Mn2SrF6 (space group C2/m) was studied in r2SCAN+U, where its K0 equals 52 GPa.

Within r2SCAN+rVV10, Sc3SBr4Cl3 (space group P3m1) is found to have a mh (∥ ab) of 2.6 m₀ and a c-axis hole effective mass of 6.5 m₀.